DFT results

formula  symmetry  functional  result  experiment
C<sub>8</sub>H<sub>16</sub>N<sub>2</sub>O<sub>8</sub>S<sub>2</sub>  P-1, No. 2  r2SCAN+rVV10  highest phonon frequency 3397 cm-1; highest longitudinal phonon frequency at gamma 3396 cm-1; mean phonon frequency 1097 cm-1; Debye temperature of the mean phonon frequency 2104 K; widest phonon gap 413 cm-1; zero point energy 203.9 meV/atom  -
PbSnTe<sub>2</sub>  R3m, No. 160  r2SCAN+rVV10  highest phonon frequency 145 cm-1; highest longitudinal phonon frequency at gamma 143 cm-1; mean phonon frequency 78 cm-1; Debye temperature of the mean phonon frequency 149 K; widest phonon gap 0 cm-1; zero point energy 14.4 meV/atom  Pb0.50Sn0.50Te (alloy, NaCl structure, Fm-3m): Debye temperature = 181.7 K (from elastic constants, from room-temperature elastic constants)
SrCa<sub>3</sub>Si<sub>2</sub>  Pmc2<sub>1</sub>, No. 26  r2SCAN  highest phonon frequency 294 cm-1; highest longitudinal phonon frequency at gamma 294 cm-1; mean phonon frequency 161 cm-1; Debye temperature of the mean phonon frequency 309 K; widest phonon gap 0 cm-1; zero point energy 30.0 meV/atom  -
Ba2InSbO6  Fm-3m  r2SCAN  highest phonon frequency 750 cm-1; mean phonon frequency 291 cm-1; Debye temperature of the mean phonon frequency 558 K; widest phonon gap 71 cm-1; zero point energy 54.1 meV/atom; isochoric specific heat at 298 K 0.339 J/(g K)  -